Computed values

HgZnSe2 (P3m1), +1.6% biaxial strain in the (10-10) plane, other dimensions held | LDA | E_strain 5.471 meV atom⁻¹ | half-trace of the in-plane stress tensor (compression negative) 2.136 GPa
titania(B), -3% biaxial strain in the (001) plane | PET-OMat-S (machine-learned potential) | E_strain 23.06 meV atom⁻¹ | half-trace of the in-plane stress tensor (compression negative) -9.668 GPa